Computed values

* 3C-CSi (F-43m, #216), pair made of a silicon-site vacancy and a carbon-site vacancy, 3C polytype, charge 0, spin 1, about C3v symmetry, nucleus: C with 3 Si at 1.83 Å, with the most spin, mean of 3 alike: hybrid DFT (HSE06) A_iso(¹³C) 70.6 MHz, dipolar part of the ¹³C hyperfine interaction, (A∥ − A_iso)/2 23.0 MHz, spin density integrated over the atom's Voronoi cell 0.532 electrons, s-orbital spin population in the atom's PAW sphere 0.028 electrons, site-projected net spin of p character (PAW sphere) 0.265 electrons